Calculations on GeC3Si6 (Cm) (+1% biaxial strain in the (001) plane) with PET-OMat-S (machine-learned potential) yield an energy relative to the unstrained cell of 2.081 meV/atom and a mean in-plane stress, positive in tension of 2.278 GPa.
With PBEsol, we obtain for β-quartz silica ([1-100]–[11-20] shear strain: +1.5%) an energy relative to the unstrained cell of 0.533 meV/atom and a shear stress of 0.828 GPa.